DFT results

Formula; System; Functional; Remark; ΔE(9→3) for segregation between atomic layers (negative if favourable) [eV]; Subsurface segregation energy from the ninth to the fifth atomic plane (negative if favourable) [eV]; Segregation energy from the ninth to the seventh atomic layer (negative if favorable) [eV]
H:InP(001)-2×2; neutral Se atom on P's site, one H per dimer, 1.39 nm² cell; HSE06-D3(BJ)//r2SCAN+rVV10; r2SCAN+rVV10 missed its lab check; -0.28; -0.17; -0.11